Computed values

DFT-HSE06 run on zinc blende gallium(III) phosphide (F-43m), zinc–tellurium defect pair (Zn(Ga)–Te(P)), in its lowest form at each charge (remark: not checked against measurements) finished: minimum principal component of the elastic dipole tensor for q = 0 (positive = expansive) = 7.3 eV, P2 (q = 0), elastic dipole tensor eigenvalue with P1 ≤ P2 ≤ P3 (positive for expansion) = 8.2 eV, P1 in the 0 charge state (elastic dipole principal values ordered P1 ≥ P2 ≥ P3, positive for dilatation of the crystal) = 8.2 eV
DFT-r2SCAN run on α-quartz silicon dioxide, vacancy–phosphorus defect pair (V(Si)–P(Si)), in its lowest form at each charge (remark: depends on the cell's size; the supercell may bias an open shell's anisotropy; not checked against measurements) finished: P_min (q = +1, EF at VBM), lowest principal value of the elastic dipole tensor Pij (P > 0 for expansion) = -26.1 eV, elastic dipole tensor, middle principal component, q = +1, EF at VBM, positive if the defect expands the lattice = 2.3 eV, largest elastic dipole eigenvalue at charge +1, Fermi energy at the valence-band maximum (positive if the lattice expands) = 14.1 eV
DFT-HSE06 run on bixbyite yttrium(III) oxide, substitutional titanium impurity at the yttrium site, in its lowest form at each charge (remark: the supercell may bias an open shell's anisotropy; not checked against measurements) finished: P_min (q = -1, EF at VBM), lowest principal value of the elastic dipole tensor Pij (P > 0 for expansion) = -3.6 eV, elastic dipole tensor, middle principal component, q = -1, EF at VBM, positive if the defect expands the lattice = -3.6 eV, largest elastic dipole eigenvalue at charge -1, Fermi energy at the valence-band maximum (positive if the lattice expands) = -2.1 eV
DD-r²SCAN run on rock salt magnesia, titanium–fluorine defect pair (Ti(Mg)–F(O)), in its lowest form at each charge (remark: the pair may not be bound; the supercell may bias an open shell's anisotropy; not checked against measurements) finished: P_min (q = +2, EF at VBM), lowest principal value of the elastic dipole tensor Pij (P > 0 for expansion) = 5.5 eV, elastic dipole tensor, middle principal component, q = +2, EF at VBM, positive if the defect expands the lattice = 7.0 eV, largest elastic dipole eigenvalue at charge +2, Fermi energy at the valence-band maximum (positive if the lattice expands) = 7.5 eV
DD-r²SCAN run on HfZrO4 (Pc), Y on Zr's site next to a vacancy of O, an ordered alloy, in its lowest form at each charge (remark: the supercell may bias an open shell's anisotropy; not checked against measurements) finished: P_min (q = +2, EF at VBM), lowest principal value of the elastic dipole tensor Pij (P > 0 for expansion) = 2.1 eV, elastic dipole tensor, middle principal component, q = +2, EF at VBM, positive if the defect expands the lattice = 8.6 eV, largest elastic dipole eigenvalue at charge +2, Fermi energy at the valence-band maximum (positive if the lattice expands) = 11.7 eV
DFT-r2SCAN run on monoclinic hafnium dioxide (P2_1/c), interstitial iron atom, in its lowest form at each charge (remark: the supercell may bias an open shell's anisotropy; not checked against measurements) finished: P_min (q = +2, EF at VBM), lowest principal value of the elastic dipole tensor Pij (P > 0 for expansion) = 0.8 eV, elastic dipole tensor, middle principal component, q = +2, EF at VBM, positive if the defect expands the lattice = 9.5 eV, largest elastic dipole eigenvalue at charge +2, Fermi energy at the valence-band maximum (positive if the lattice expands) = 17.1 eV
DD-r²SCAN run on diamond cubic elemental silicon, defect pair of an interstitial vanadium atom and a gold substitutional, in its lowest form at each charge (remark: the spin is unsure) finished: P_min (q = +1, EF at VBM), lowest principal value of the elastic dipole tensor Pij (P > 0 for expansion) = 3.5 eV, elastic dipole tensor, middle principal component, q = +1, EF at VBM, positive if the defect expands the lattice = 3.5 eV, largest elastic dipole eigenvalue at charge +1, Fermi energy at the valence-band maximum (positive if the lattice expands) = 11.8 eV
DFT-HSE06 run on wurtzite zinc(II) oxide, interstitial palladium atom, in the lowest form on its migration path (remark: a rival form or path lies close; the supercell may bias an open shell's anisotropy; not checked against measurements) finished: P_min (q = +1, EF at VBM), lowest principal value of the elastic dipole tensor Pij (P > 0 for expansion) = 15.4 eV, elastic dipole tensor, middle principal component, q = +1, EF at VBM, positive if the defect expands the lattice = 16.6 eV, largest elastic dipole eigenvalue at charge +1, Fermi energy at the valence-band maximum (positive if the lattice expands) = 20.1 eV
DFT-HSE06 run on wurtzite beryllia (P6_3mc), fluorine–boron defect pair (F(O)–B(Be)), in its lowest form at each charge (remark: not checked against measurements) finished: minimum principal component of the elastic dipole tensor for q = 0 (positive = expansive) = -1.4 eV, P2 (q = 0), elastic dipole tensor eigenvalue with P1 ≤ P2 ≤ P3 (positive for expansion) = 4.0 eV, P1 in the 0 charge state (elastic dipole principal values ordered P1 ≥ P2 ≥ P3, positive for dilatation of the crystal) = 19.8 eV
DD-r²SCAN run on ZnTe (F-43m), Cl on Te's site next to interstitial H, in its lowest form at each charge (remark: not checked against measurements) finished: minimum principal component of the elastic dipole tensor for q = 0 (positive = expansive) = -5.5 eV, P2 (q = 0), elastic dipole tensor eigenvalue with P1 ≤ P2 ≤ P3 (positive for expansion) = -0.5 eV, P1 in the 0 charge state (elastic dipole principal values ordered P1 ≥ P2 ≥ P3, positive for dilatation of the crystal) = 3.1 eV
HSEsol run on 3C-carborundum, aluminum–aluminum defect pair (Al(Si)–Al(Si)), in its lowest form at each charge (remark: the pair may not be bound; not checked against measurements) finished: P_min (q = -2, EF at VBM), lowest principal value of the elastic dipole tensor Pij (P > 0 for expansion) = 10.8 eV, elastic dipole tensor, middle principal component, q = -2, EF at VBM, positive if the defect expands the lattice = 11.8 eV, largest elastic dipole eigenvalue at charge -2, Fermi energy at the valence-band maximum (positive if the lattice expands) = 12.0 eV
DFT-r2SCAN run on quartz-type germanium oxide, vacancy–hafnium defect pair (V(Ge)–Hf(Ge)), in its lowest form at each charge (remark: not checked against measurements) finished: minimum principal component of the elastic dipole tensor for q = 0 (positive = expansive) = -11.3 eV, P2 (q = 0), elastic dipole tensor eigenvalue with P1 ≤ P2 ≤ P3 (positive for expansion) = -3.4 eV, P1 in the 0 charge state (elastic dipole principal values ordered P1 ≥ P2 ≥ P3, positive for dilatation of the crystal) = 5.7 eV
DFT-HSE06 run on 2H-aluminium nitride, zirconium–carbon defect pair (Zr(Al)–C(N)), in its lowest form at each charge (remark: not checked against measurements) finished: P_min (q = -1, EF at VBM), lowest principal value of the elastic dipole tensor Pij (P > 0 for expansion) = 4.2 eV, elastic dipole tensor, middle principal component, q = -1, EF at VBM, positive if the defect expands the lattice = 23.4 eV, largest elastic dipole eigenvalue at charge -1, Fermi energy at the valence-band maximum (positive if the lattice expands) = 27.3 eV
DD-r²SCAN run on θ-Al2O3 (C2/m), Cl on O's site next to a vacancy of O, in the lowest form on its migration path (remark: a rival form or path lies close; not checked against measurements) finished: P_min (q = +1, EF at VBM), lowest principal value of the elastic dipole tensor Pij (P > 0 for expansion) = 5.0 eV, elastic dipole tensor, middle principal component, q = +1, EF at VBM, positive if the defect expands the lattice = 7.2 eV, largest elastic dipole eigenvalue at charge +1, Fermi energy at the valence-band maximum (positive if the lattice expands) = 16.6 eV
DD-r²SCAN run on zircon (ZrSiO4), lanthanum–fluorine defect pair (La(Zr)–F(O)), in its lowest form at each charge (remark: not checked against measurements) finished: minimum principal component of the elastic dipole tensor for q = 0 (positive = expansive) = 23.2 eV, P2 (q = 0), elastic dipole tensor eigenvalue with P1 ≤ P2 ≤ P3 (positive for expansion) = 25.1 eV, P1 in the 0 charge state (elastic dipole principal values ordered P1 ≥ P2 ≥ P3, positive for dilatation of the crystal) = 28.4 eV
DFT-HSE06 run on monoclinic ZrO2 (P21/c), Al on Zr's site next to Al on Zr's site, in its lowest form at each charge (remark: not checked against measurements) finished: minimum principal component of the elastic dipole tensor for q = 0 (positive = expansive) = -27.9 eV, P2 (q = 0), elastic dipole tensor eigenvalue with P1 ≤ P2 ≤ P3 (positive for expansion) = -12.2 eV, P1 in the 0 charge state (elastic dipole principal values ordered P1 ≥ P2 ≥ P3, positive for dilatation of the crystal) = -1.0 eV